DFT results

According to PBE+D3(BJ), rhombohedral indium(II) selenide has a cell length a of 4.037 angstrom, a lattice constant c of 24.90 angstrom, a ρ of 5.493 g/cm^3 and an average nearest-neighbor distance of 2.661 angstrom. As measured, it has a = 4.002, c = 24.961 Å (γ, single crystal) and a density of 5.53 g/cm³ (rhombohedral). At the DFT-PBE level, InNaO (P4/mmm) shows an average DOS within approximately ±0.2 eV of the Fermi level of 0.227 states/eV per atom. At the DFT-PBEsol level, ordered Hf0.75Zr0.25O2 (P-4m2, No. 115) shows a volume of 10.9 Å3/atom. According to DFT-HSE06, a two-dimensional crystal of ordered TiS1.5Se0.5 has a calculated band gap Eg of 1.22 eV.